First-principles data

Calculations on a surface Mo atom (bonded to 10 Mo, and to O of the adsorbate; level with the adsorbate-free surface's top heavy atom; one of 2 alike) beside reacted SO2 (split into 2 × O (on Mo) and S (on Mo)) on Mo(110) (clean surface) (adsorbate coverage of 0.89 per nm²) with r²SCAN ΔSCF on r²SCAN+rVV10 geometries (remark: other products may be lower) yield a Mo 3d5/2 binding energy (referenced to the Fermi level, calibrated to one measured line) of 227.87 eV, a Mo 3d5/2 core-level shift with respect to the substrate line of -0.02 eV, an initial-state contribution to the Mo 3d5/2 core-level shift relative to the substrate peak of 0.06 eV and a final-state component of the Mo 3d5/2 CLS (referenced to the substrate line) of -0.08 eV.